When a C atom (bonded to H and 2 C; one of 4 alike) of intact adsorbed benzotriazole on (2×2)-O/Ru(0001) (0.25 ML, hcp hollow) (surface coverage 0.99 nm⁻²) is calculated with RPBE ΔSCF on r²SCAN+rVV10 geometries (remark: its lab check passed, but had no case like this), the binding energy Eb of the carbon 1s level with respect to the Fermi energy after calibration to one experimental line is 283.93 eV.
We ran HSE06 ΔSCF on r²SCAN+rVV10 geometries on a C atom (bonded to 3 H and Si) of gaseous trichloro(methyl)silane (SiMeCl3) (gas phase, single molecule) and found that its vacuum-referenced C 1s core-level binding energy calibrated against one experimental peak is 290.93 eV and its C 1s binding energy shift relative to C bonded to 4 H in gas-phase CH4 is 0.09 eV.
When a C atom (in C6H18HfN3; bonded to 3 H and N; one of 6 alike) of the adsorbed product of the step Hf(NMe2)4 → Hf(NMe2)3* + NMe2* on pristine wurtzite ZnO(10-10) (surface coverage 0.75 nm⁻²) is calculated with r²SCAN ΔSCF on r²SCAN+rVV10 geometries (remark: its lab check passed, but had no case like this; the product may have lower forms), the C 1s binding energy (referenced to the vacuum level of the adsorbate-free surface, calibrated to one measured line) is 290.80 eV.
We ran PBEsol ΔSCF on r²SCAN+rVV10 geometries on a C atom (in C2H4; bonded to 2 H and C, and to 2 Mo of the surface) of the adsorbed product of the step Et* → CH2=CH2* + H* (earlier: Et is adsorbed alone) on clean Mo(110) surface (surface coverage 0.89 nm⁻²) (remark: the product may have lower forms) and found that its binding energy Eb of the carbon 1s level with respect to the Fermi energy after calibration to one experimental line is 284.12 eV.
We ran PBEsol ΔSCF on r²SCAN+rVV10 geometries on a C atom (in C9H17N2Zr; bonded to 3 H and N; one of 4 alike) of reacted ZrCp(NMe2)3 (split into C9H17N2Zr (on O and Zn) and C2H6N (on Ga)) on bare amorphous InGaZnO4 substrate (surface coverage 0.86 nm⁻²) (remark: its lab check passed, but had no case like this; one small patch, and a learned potential made the glass; other products may be lower) and found that its C 1s binding energy (referenced to the vacuum level of the adsorbate-free surface, calibrated to one measured line) is 291.45 eV.
When a C atom (in C7H9Ru; bonded to 3 H and C) of the adsorbed product of the step O-H* + Ru(EtCp)(dmpd) → O-Ru(EtCp)* + Hdmpd (dmpd = 2,4-dimethylpentadienyl) on (-111)-oriented monoclinic HfO2 after surface hydroxylation (2.3 × 10¹⁴ terminal and 2.3 × 10¹⁴ bridging OH groups/cm²) (surface coverage 0.76 nm⁻²) is calculated with PBEsol ΔSCF on r²SCAN+rVV10 geometries (remark: its lab check passed, but had no case like this; the product may have lower forms), the C 1s binding energy (referenced to the vacuum level of the adsorbate-free surface, calibrated to one measured line) is 289.73 eV.
We ran PBEsol ΔSCF on r²SCAN+rVV10 geometries on a C atom (bonded to 3 H and C; one of 3 alike) of gaseous triethylindium (InEt3) (gas phase, single molecule) (remark: its lab check passed, but lacked some of these elements) and found that its vacuum-referenced C 1s core-level binding energy calibrated against one experimental peak is 290.28 eV and its C 1s binding energy shift relative to C bonded to 4 H in gas-phase CH4 is -0.56 eV.
When a C atom (bonded to 3 H and N; one of 6 alike) of intact adsorbed ZrCp(NMe2)3 on bare RuAl(110) (coverage 1.00 per nm²) is calculated with PBEsol ΔSCF on r²SCAN+rVV10 geometries (remark: its lab check passed, but had no case like this), the binding energy Eb of the carbon 1s level with respect to the Fermi energy after calibration to one experimental line is 285.45 eV.
When a C atom (in C3H5O2; bonded to 2 O and C) of reacted EtCOOH (split into C3H5O2 (on Ti) and H (on Ti)) on clean (100) surface of TiN (surface coverage 0.86 nm⁻²) is calculated with RPBE ΔSCF on r²SCAN+rVV10 geometries (remark: its lab check passed, but had no case like this; other products may be lower), the binding energy Eb of the carbon 1s level with respect to the Fermi energy after calibration to one experimental line is 287.35 eV.
We ran r²SCAN ΔSCF on r²SCAN+rVV10 geometries on a C atom (in C4H10Ga; bonded to 3 H and C; one of 2 alike) of the adsorbed product of the step O-H* + GaEt3 → O-GaEt2* + C2H6 on α-cristobalite SiO2(101) surface with 4.9 single silanol groups per nm² (surface coverage 0.61 nm⁻²) (remark: its lab check passed, but had no case like this; the product may have lower forms) and found that its C 1s binding energy (referenced to the vacuum level of the adsorbate-free surface, calibrated to one measured line) is 289.85 eV.
We ran r²SCAN ΔSCF on r²SCAN+rVV10 geometries on a C atom (bonded to H, 2 C and Pt) of intact adsorbed Pt(MeCp)Me3 on clean NiSi(010) surface (indexed in Pnma with b as the shortest axis) (surface coverage 0.89 nm⁻²) (remark: its lab check passed, but had no case like this; the thin slab distorts; the surface is metastable, as it has a lower form; partly dissociated, with a bond stretched by over 18%; at best metastable, as a reacted form is lower) and found that its binding energy Eb of the carbon 1s level with respect to the Fermi energy after calibration to one experimental line is 284.29 eV.
When a C atom (in C6H16NSi; bonded to H, N and 2 C; one of 2 alike) of reacted SiH3(NiPr2) (split into C6H16NSi (on Co and Si) and H (on Co and Si)) on CoSi2(111) (bare, Si-Co-Si termination) (surface coverage 0.91 nm⁻²) is calculated with PBEsol ΔSCF on r²SCAN+rVV10 geometries (remark: its lab check passed, but had no case like this; other products may be lower), the binding energy Eb of the carbon 1s level with respect to the Fermi energy after calibration to one experimental line is 285.49 eV.
We ran r²SCAN ΔSCF on r²SCAN+rVV10 geometries on a C atom (bonded to 3 H and N; one of 4 alike) of gaseous bis(dimethylamino)dimethylsilane (SiMe2(NMe2)2) (gas phase, single molecule) and found that its vacuum-referenced C 1s core-level binding energy calibrated against one experimental peak is 291.00 eV, its C 1s binding energy shift relative to C bonded to 4 H in gas-phase CH4 is 0.16 eV, its initial-state component of the C 1s binding energy shift with respect to C coordinated by 4 H atoms in gaseous CH4 is 0.90 eV and its screening contribution to the C 1s binding energy shift with respect to C bound to 4 H atoms in gaseous CH4 is -0.74 eV.
We ran HSE06 ΔSCF on r²SCAN+rVV10 geometries on a C atom (bonded to 3 H and Si; C-Si 1.88 Å; one of 4 alike) of gaseous (bis(trimethylsilyl)amido)diethylindium (InEt2(hmds)) (isolated molecule) (remark: its lab check passed, but lacked some of these elements) and found that its vacuum-referenced C 1s core-level binding energy calibrated against one experimental peak is 289.28 eV and its C 1s binding energy shift relative to C bonded to 4 H in gas-phase CH4 is -1.56 eV.
We ran PBEsol ΔSCF on r²SCAN+rVV10 geometries on a C atom (in C4H10Ga; bonded to 2 H, C and Ga) of reacted GaEt3 (split into C4H10Ga (on W) and C2H5 (on W)) on bare W(110) (coverage 0.88 per nm²) (remark: its lab check passed, but had no case like this; other products may be lower) and found that its binding energy Eb of the carbon 1s level with respect to the Fermi energy after calibration to one experimental line is 283.75 eV.
When a C atom (bonded to 2 H and 2 C) of intact adsorbed Si(nPr)Cl3 on OH-terminated amorphous Al2O3 (7.2 OH nm⁻²) (surface coverage 0.90 nm⁻²) is calculated with HSE06 ΔSCF on r²SCAN+rVV10 geometries (remark: its lab check passed, but had no case like this; one small patch, and a learned potential made the glass; the surface is metastable, as it has a lower form; at best metastable, as a reacted form is lower; a bond of the surface opens), the C 1s binding energy (referenced to the vacuum level of the adsorbate-free surface, calibrated to one measured line) is 290.04 eV.